Calculations on CsAu4Bi12 (space group Im-3) with r2SCAN+rVV10 yield an E_f of -0.07 eV/atom.

With r2SCAN+rVV10, we obtain for Ba2P2S5 (space group Pca21) a calculated density of 3.55 g/cm^3, an energy relative to the most stable decomposition products of 86 meV atom⁻¹ and a cohesive energy per atom of 4.35 eV/atom.

With r²SCAN, we obtain for CuZr4S8 (space group F-43m) a volume of 21.8 A^3/atom.

Calculations on Ta6Nb3Mo (space group P21/m) with r²SCAN yield an E_f of -0.04 eV/atom.

With r2SCAN+rVV10, we obtain for a neutral Se vacancy in Na2SnSe3 (space group Cc) a vacancy-induced change in total magnetic moment of 0.00 μ_B.

With r²SCAN, we obtain for Cu4TiS4 (space group I-42m) an elastic shear modulus of 40 GPa and a Young's modulus E of 103 GPa.

With GGA-PBEsol, we obtain for AgZn15Sn16Sb32 (space group P-4) a calculated density of 5.75 g/cm^3, an energy relative to the most stable decomposition products of 14 meV atom⁻¹ and a density of states at the Fermi level of 0.13 per eV per atom.

Calculations on ZrIrAs (space group Pnma) (elements: metals) with r²SCAN yield an energy cost of the most favourable interchange of two atoms of different species of 2.71 eV.

With r²SCAN, we obtain for a (311)-oriented Pr3CoC4 surface (space group C2/m) (spin-paired calculation) a surface energy of 1.10 J m-2.

With r²SCAN, we obtain for Na2MnSe2 (space group Ibam) a K_0 of 30 GPa.

With HSE06 with spin-orbit coupling where it matters, at 300 K, we obtain for CsNd2CuS4 (space group Cmcm) (carriers: holes) (remark: without spin-orbit coupling) a m*_DOS,h (HSE06) of 3.16 m0.

With r²SCAN, we obtain for Ag8Zn3CoSc4F28 (space group P-1) a calculated density of 4.99 g/cm^3, an energy relative to the most stable decomposition products of 14 meV atom⁻¹ and a cohesive energy per atom of 4.30 eV/atom.

In the lab, Cu2FeSnSe4 (stannite, I-42m) shows an optical gap of 1.18 eV (approximate, film grown at 400 C, UV-visible spectrophotometry). Calculations on Cu2FeSnSe4 (space group I-42m) with HSE yield a computed E_g (direct) of 1.03 eV.

Calculations on Sr3Au4Al4 (space group I-43m) with r²SCAN yield a K_0 of 69 GPa.

Calculations on GeNbTe6 (space group Pm) with r2SCAN+D4 yield an E_f of -0.13 eV/atom.

With r²SCAN, we obtain for the (120) surface of HgCd3O4 (space group Pmn21) a surface energy of 0.79 J m-2.

Calculations on alpha-Gd2Mo3O12 with r2SCAN+U yield a computed E_g (direct) of 3.65 eV.

With r²SCAN, we obtain for Na2Sc3Te6 (space group C2/m) a volume of 30.9 A^3/atom.

With r²SCAN, we obtain for Sr8Rh5 (space group Pm-3m) a total magnetic moment per atom of 0.00 μB per atom.

Calculations on HfW17Se36 (space group P-6m2) with HSE06+D3 yield a volume of 19.1 A^3/atom.

With RPBE, we obtain for the (011) surface of ThCu5Sn (space group Pnma) a RPBE-calculated oxygen adsorption energy ΔE_O* of -1.50 eV, a *OH adsorption energy ΔE from RPBE of -1.63 eV and a RPBE adsorption energy of O relative to that of OH of 0.13 eV.

With r2SCAN+rVV10, we obtain for ScSbTe3 (space group Pnma) a K_0 of 28 GPa.

Calculations on dilute-limit Co incorporation in beta-Ta (space group P42/mnm) with GGA-PBEsol yield a solution energy of Co on the Ta site of -0.41 eV, a heat of solution of cobalt on the tantalum sublattice at the solubility limit of 0.41 eV and a volume change per Co atom substituting for Ta of -9.0 Å3.

With spin-polarised G0W0@HSE06, we obtain for spinel MnFe2O4 (space group Fd-3m) (start: HSE06) a height of the lowest empty d state above the conduction band bottom from one-shot GW on top of HSE06 of 0.00 eV.

Calculations on a (100)-oriented Ca4Sb2Te surface (space group I-42d) with r²SCAN yield a surface energy of 0.57 J m-2.

With r²SCAN, we obtain for Mn2Co3Al (space group Cmmm) a degree of elongation of the equilibrium particle shape of 1.009, an equilibrium crystal shape (ECS) flatness of 1.03, an area-weighted mean surface energy from the Wulff construction of 2.43 J m-2, a formation energy of a 5-nanometer particle of -0.053 eV/atom and a Wadell sphericity of the Wulff polyhedron of 0.96.

Calculations on Zn3Al2Te6 (space group C2) with HSE yield a computed E_g (direct) of 2.26 eV and a computed band gap with SOC of 2.02 eV.

Calculations on the (010) surface of Zn16W7MoO32 (space group C2) with r2SCAN+U yield a surface energy of 0.30 J m-2.

With HSE06+TS (on r2SCAN+rVV10's structures), we obtain for PdTeSe (space group P3m1) (scheme: MBD-FI, parts: layers) a HSE06 exfoliation energy E_exf with TS dispersion correction of 42.2 meV/Å².

Calculations on a neutral V vacancy in α-Cu3V2O8 (space group P-1) (V-rich) with r2SCAN+U yield a formation energy E_f of 10.63 eV.

Calculations on dilute-limit Ag incorporation in Hf5ZrN6 (space group C2/m) with r²SCAN yield a ΔH_sol(Ag) of 2.14 eV, an E_sol(Ag) at the solubility limit of 2.14 eV and a change in supercell volume due to one Ag atom of 2.6 Å3.

Calculations on the (110) surface of LiNiSbO4 (space group P4122) (slab: large) with the study of adsorption in HSE06 (starting from r2SCAN's structures) yield an adsorption energy E_ads of OH calculated with the HSE06 hybrid functional of 0.69 eV.